Computed values

vapor-phase conversion of SiH2I2 and BBr3 into SiHBrI2 and BHBr2 by exchange of ligands by PBE0-D3(BJ)//ωB97X-D3(BJ) (remark: not checked against measurements) -> enthalpy change of the reaction at 298 K -21.0 kJ/mol
CH2CH2OH on Rh(111) in the presence of preadsorbed acac (1.9 ligands/nm²), 1.57 nm² cell, acac: acetylacetonate by r²SCAN+rVV10//rev-vdW-DF2 (remark: the same calculation in rev-vdW-DF2 missed its lab check on clean surfaces; the slab's lower magnetic state isn't used; the clean surface's cell may differ in width) -> change in adsorption energy relative to the clean surface (positive = weaker binding) -0.22 eV
additional magnesium atom in the amorphous Cu50Zr50 matrix, geometry-optimized from the largest cavities, site average by RPBE on r²SCAN geometries (remark: not checked against measurements; a learned potential made the glass) -> solution energy referenced to bulk Mg 0.76 eV, E_sol(TS) of the lowest-barrier hop, ref. bulk Mg 1.40 eV
threefold-coordinated Si atom bonded to two Ge and one Si close to the interface between a HfO2/SiO2 bilayer and Si0.75Ge0.25(001) epitaxially strained to Si, 0.6 Å into the Si0.75Ge0.25 from interface 4, the lower (001) face of Si0.75Ge0.25 against SiO2, total charge 0, reaction: Si-H + H2O → Si-OH + H2 by HISS + transition-state theory with a kT/h prefactor (remark: one path at one site in one model; not checked against measurements) -> lg(kf/s⁻¹), ZPE-corrected, at 125 °C -8.4, lg(kf/s⁻¹), ZPE-corrected, at 400 °C 0.6, log10 k_−1 (k_−1 in s⁻¹, reverse step, ZPE-corrected) at 125 °C -11.7, log10 k_−1 (k_−1 in s⁻¹, reverse step, ZPE-corrected) at 400 °C -1.4
reactant complex of the gas-phase oxidative addition Ru(dmbd)(CO)2 + HBr → RuH(dmbd)Br(CO)2, singlet; dmbd: 2,3-dimethylbutadiene by ωB97M-V//ωB97X-D3(BJ) (remark: not checked against measurements) -> enthalpy change from the free reactants at 298 K -52.6 kJ/mol
Mo3Al (#223), Zr incorporated on the Al sublattice by r2SCAN (remark: not checked against measurements) -> heat of solution of zirconium (references: bulk Zr and bulk Al) 2.13 eV
zinc-blende InP (F-43m), C on P's site next to a vacancy of P, charge +2, atom: P with 4 In at 2.49 to 2.61 Å, 4.2 Å from the defect by r2SCAN -> ground-state partial charge on phosphorus from Bader analysis -0.81 e, P Bader charge variation ΔQ with respect to the perfect lattice 0.01 e
single Co adatom at a type-A step edge (square microfacet) of Pd(111) by transition-state theory on RPBE with PBEsol's prefactor (remark: the same calculation in r2SCAN+rVV10 missed its lab check on barriers; the adatom is metastable, as it's lower once it enters or rearranges the surface; the slab's magnetism may be an artefact) -> ledge-diffusion hop rate per path along the step bottom at 25 °C 3600 s⁻¹, ledge-diffusion hop rate per path along the step bottom at 100 °C 250000 s⁻¹, ledge-diffusion hop rate per path along the step bottom at 250 °C 3.2e+07 s⁻¹, ledge-diffusion hop rate per path along the step bottom at 400 °C 4.6e+08 s⁻¹
monoclinic gallia, P incorporated on the O sublattice, O site with 4 Ga ligands, mean bond length 2.01 Å, net spin moment 0 μB when the charge is +5 and 1 μB when it is +4 by HISS (remark: it has rearranged away from the named sites; the same atoms are lower as another defect; one charge is never the lowest (negative U); an unsure charge correction; the host also self-traps holes; such values missed their lab check) -> spectral width of the emission at T = 0 K (h⁺ capture, initial q = +4) 0.55 eV
step HCl* → Cl* + H* on the Si-terminated TaSi2(10-12) surface with a Cl precoverage of 5.2 nm⁻², cell cross-section 1.53 nm^2 by harmonic transition-state theory on r²SCAN+rVV10//rev-vdW-DF2 (remark: the same calculation in rev-vdW-DF2 missed its lab check on clean surfaces' barriers; any barrier to entering the layer is left out) -> log₁₀ of the reaction probability per gas-surface collision at 300 °C, without blocking by the layer -1.5
gaseous TaF5(CO), name: carbonylpentafluorotantalum by G0W0@ωB97X-D3(BJ)//ωB97X-D3(BJ) (remark: not checked against measurements) -> EB of occupied level 13 (numbered from the HOMO, degenerate levels grouped) 37.5 eV, EB of occupied level 14 (numbered from the HOMO, degenerate levels grouped) 38.0 eV
clean Ni(111), ordered monolayer of the phosphonic acid C2H7O3P (R-PO(OH)2 → RPO3H* + ½ H2, R = ethyl), surface density 3.21 molecules per nm², 1 in each cell by rev-vdW-DF2 -> average number of bonds between adsorbate and surface, Nb 2 per molecule, average O–Ni bond length (molecule–surface) 1.98 Å
monoclinic zirconium oxide (#14), pair made of Mg incorporated on the Zr sublattice and an O vacancy defect, charge +1, spin 1/2, on the O site with 3 Zr at a mean 2.09 Å, about C1 symmetry, nucleus: Zr with 7 O at 2.05 to 2.31 Å, 2.31 Å from the atom with the most spin by r²SCAN on HSE06 geometries (remark: this charge is never the stable one) -> quadrupole interaction constant eQV_zz/h for zirconium-91 -31.2 MHz, integrated spin magnetization in the atom's Voronoi volume -0.011 electrons
4H-carborundum, pair made of Mg incorporated on the Si sublattice and Mg incorporated on the Si sublattice, h and k Si sites, moment 5 μB for q = +1 and 4 μB for q = 0, metastable structure for q = 0 by HSE06 (remark: the spin is unsure) -> mass-weighted atomic displacement between the relaxed +1 and 0 charge states 0.70 amu^½ Å, max. atomic displacement, +1/0 0.06 Å
amorphous GaZnO_x (Ga/Zn = 1/2), O atom (bonded to 1 Ga and 3 Zn; 3.41 Å from the defect) at an O vacancy (charge +2; the missing O was bonded to 3 Zn; nearest metals Zn at 2.1 Å, Zn at 2.7 Å, Zn at 2.7 Å, Ga at 3.2 Å and Zn at 3.3 Å) by r2SCAN (remark: such values missed their lab check; a learned potential made the glass; includes a lasting rearrangement of the glass; the sign means little, as η is near 1) -> ¹⁷O C_Q 1.38 MHz, ηQ 0.98
amorphous SiO2 with 1.4 free OH per nm², one impact of a neutral 25 eV O atom, incident along the normal, aimed at a point 0.1 Å from the highest Si atom, on a line that passes 1.28 Å from O at the top and 1.96 Å from H 0.1 Å above the top, slab at 0 K by r2SCAN (remark: not checked against measurements; one trajectory, not a mean; a learned potential made the glass) -> ΔE from the pre-impact slab and free projectile to the relaxed slab and everything that left it, at rest 2.73 eV
β-ZrF4(100) surface, reaction Zr(acnac)* + 3 F* → Zr vacancy + ZrF3(acnac)(g) (acnac = 4-iminopent-2-en-2-olate) at a top Zr atom (originally bonded to 6 F), 1.54 nm^2 surface supercell by ωB97M-V//r²SCAN+rVV10 (remark: not checked against measurements) -> energy change on desorption of the etch product 4.36 eV
zincblende zinc monoselenide (#216), pair made of Al incorporated on the Zn sublattice and a Zn vacancy defect, most stable geometry for each charge state by r2SCAN (remark: not checked against measurements) -> (0/−1) acceptor level above the valence band 0.18 eV, pressure derivative of the (0/-1) level position above the valence-band maximum -7 meV/GPa, rate of change with pressure of EC − ET for the (0/-1) level 73 meV/GPa
hafnium metal (#194), brittle cleavage parallel to the (10-11) crystallographic plane, bulk interplanar distance at the cut d = 2.02 Å by r2SCAN (remark: r2SCAN probably overstates the clean faces' magnetism) -> normal traction Tn at rigid opening δ = 1.4 Å 15.5 GPa, normal traction Tn at rigid opening δ = 1.9 Å 11.5 GPa, normal traction Tn at rigid opening δ = 2.6 Å 6.58 GPa, normal traction Tn at rigid opening δ = 3.6 Å 2.31 GPa
hydroxylated (0001) surface of hexagonal La2O3 with 10.0 OH groups per nm², reaction O-H* + Ti(NMe2)4 → O-Ti(NMe2)3* + HNMe2 (first ligand exchange), periodic surface cell, 1.20 nm² by r²SCAN+rVV10 (remark: this method missed its lab check on barriers) -> activation barrier relative to the adsorbed state 0.27 eV, ETS − E(separated reactants) -1.11 eV, energy barrier of the reverse surface reaction, from adsorbed products 0.83 eV, overall energy barrier including desorption (largest rise from any state to a later one) 0.29 eV
aqueous cleavage of the Si-Si bond of SiH(OSiH3)2-SiH3 (a cluster model of silicon's native oxide) by water (helped by NH3), 3 additional explicit H₂O, etchant at 1 mol L⁻¹, associative reaction path by ωB97M-V/SMD//B3LYP-D4 (remark: this method missed its lab check) -> Gibbs energy of activation at 25 °C taken as the largest increase from the reactants or any preceding minimum 51.6 kJ/mol, common logarithm of the transition-state theory (TST) rate per bond per second in 1 molar etchant at 25 °C 3.8, log_10 of the per-bond second-order Eyring rate constant (M⁻¹ s⁻¹) at 25 °C in the dilute limit 3.8
InGaZnO4 in the amorphous state, O atom (bonded to 2 Ga and 2 Zn; 3.76 Å from the defect) at an O vacancy with one H 2.4 Å away (charge -1; as H on metal; the missing O was bonded to 3 In and 1 Ga; the metals nearest to the vacant site are Ga at 1.4 Å, In at 1.9 Å, In at 2.1 Å, In at 2.5 Å and Ga at 3.4 Å) by HSE06 on r²SCAN geometries (remark: such values missed their lab check; a learned potential made the glass; it may ionize in a larger cell; metals trap two of the electrons, and in HSE06 such forms are almost never as stable as charge +1; the sign means little, as η is near 1) -> ¹⁷O C_Q -3.03 MHz
non-crystalline In–Ga–Zn oxide with [In]:[Ga]:[Zn] = 3:1:1, Ga atom (bonded to 4 O; 3.91 Å from the defect) at interstitial H (charge -1; as H on metal; nearest metals In at 1.7 Å, Ga at 2.4 Å, Ga at 2.9 Å, In at 2.9 Å and In at 3.2 Å) by r2SCAN (remark: not checked against measurements; a learned potential made the glass; usually not the lowest form at this charge; without the cell's charged background, about 0.2 eV higher per unit of positive charge; with the core hole its sign may differ) -> Ga 1s binding energy shift in the initial-state approximation, relative to the Ga mean in the pristine film -0.19 eV, change in the atom's initial-state Ga 1s binding energy on introducing the defect 0.07 eV
a regular Si atom (as a self-trapping site) near the interface of HfO2/nitrided SiO2 on Si(001), 1.1 Å into the amorphous SiO2 from interface 3, the second interface of SiO2 with HfO2, at a site bonded to 2 N + 2 O by r2SCAN (remark: one site in one model; shallow levels aren't counted) -> equilibrium charge state for any Fermi level position in the Si gap 0.00 e